Calculated properties

- Al2Si2O7 in P21/c, (010) surface, 4.7 Å film: HSE06 electron affinity 2.87 eV
- ZnMoN2 in P63mc, (11-20) surface, 5.8 Å film: HSE06 electron affinity 3.42 eV